DFT results

We ran DFT-PBEsol on Ga2 In1 P3 (P3m1, #156) (uniaxially strained by -3% along [0001]) and found that its mean atomic volume is 21.5 Å3/atom.

We ran HSE06@PBE on a nanosheet of Br5 Ca1 Cl1 Ge1 and found that its VBM depth below vacuum is 8.04 eV.

When O2 Sn1 Zn1 (P4mm, #99) is calculated with rVV10, the ΔH_f is -1.26 eV atom⁻¹.

We ran DFT-PBEsol on Ba2 O9 Sr1 Ti3 (P4mm, #99) and found that its mean atomic volume is 12.5 Å3/atom.